Simulation summary

trigonal La₂O₃(0001)/KLaTe₂(101̄4) heterostructure / r²SCAN+rVV10 with HSE06 band edges / valence offset (film less substrate): -2.03 eV / conduction offset (film less substrate): 1.29 eV
Ba₃Nb₂O₈(0001)/Si(111) heterostructure / r²SCAN+rVV10 with HSE06 band edges / valence offset (film less substrate): -0.927 eV / conduction offset (film less substrate): 4.15 eV
BaAl₂Te₄(100)/MoSe₂(0001) heterostructure / r²SCAN+rVV10 with HSE06 band edges / valence offset (film less substrate): -0.428 eV / conduction offset (film less substrate): 0.182 eV
SrMoO₄(001)/BaO(100) heterostructure / r²SCAN+rVV10 with HSE06 band edges / valence offset (film less substrate): -2.55 eV / conduction offset (film less substrate): -0.590 eV
P42/mmc PtS(101) on I4/mmm Ca4P2O(001) / r²SCAN+rVV10 with HSE06 band edges / valence offset (film less substrate): 0.281 eV / conduction offset (film less substrate): -0.188 eV
I4/mmm K2HgO2(001) on I-42d CuAlSe2(110) / r²SCAN+rVV10 with HSE06 band edges / valence offset (film less substrate): 1.23 eV / conduction offset (film less substrate): 2.21 eV
Ga₃PO₇(112̄0)/Si(111) heterostructure / r²SCAN+rVV10 with HSE06 band edges / valence offset (film less substrate): -4.47 eV / conduction offset (film less substrate): -0.117 eV
NaBr(100)/Te(101̄0) heterostructure / r²SCAN+rVV10 with HSE06 band edges / valence offset (film less substrate): -2.25 eV / conduction offset (film less substrate): 2.67 eV